With r²SCAN, we obtain for TiCdCu2S4 in I-4, no. 82 a calculated minimum direct band gap of 1.28 eV.
Calculations on VLiSiO4 in Pnma, no. 62 with HSE06 yield a calculated minimum direct band gap of 3.06 eV, a mass per unit volume of 3.60 g/cm³ and an E_hull (compound itself excluded from the hull) of 24 meV atom⁻¹.
With HSE06, we obtain for GdPS4 (gadolinium thiophosphate) in I41/acd, no. 142 a calculated minimum direct band gap of 3.30 eV.
With HSE06, we obtain for Sn2CdBeAs4 in I-42m, no. 121 a calculated minimum direct band gap of 0.67 eV.
With HSE06+D3, we obtain for MgZn3Se4HCl in P21/m, no. 11 a calculated minimum direct band gap of 3.08 eV, a calculated SOC-corrected band gap of 2.96 eV, a mass per unit volume of 4.35 g/cm³ and an E_hull (compound itself excluded from the hull) of 45 meV atom⁻¹.
Calculations on α-germanium with HSE06 yield a calculated minimum direct band gap of 0.77 eV and a calculated SOC-corrected band gap of 0.66 eV.
With HSE06, we obtain for TlLiSiO4 in Pnma, no. 62 a calculated minimum direct band gap of 3.25 eV and a calculated SOC-corrected band gap of 3.08 eV.
With HSE06, we obtain for SnCd2GeN4 in Pc, no. 7 a calculated minimum direct band gap of 1.48 eV and a calculated SOC-corrected band gap of 1.48 eV.
With HSE06, we obtain for Na4Cu6Mg2As4S13 in I-42m a calculated minimum direct band gap of 2.46 eV, a mass per unit volume of 3.14 g/cm³ and an E_hull (compound itself excluded from the hull) of 44 meV atom⁻¹.
With HSE06, we obtain for Ba2CaB2O6 in C2/m, no. 12 a calculated minimum direct band gap of 6.37 eV.
Calculations on Na3K3Sb2O8 in P2, no. 3 with PBEsol yield a calculated minimum direct band gap of 2.34 eV.
Calculations on RaCN2 in R-3m, no. 166 with HSE06 yield a calculated minimum direct band gap of 4.72 eV.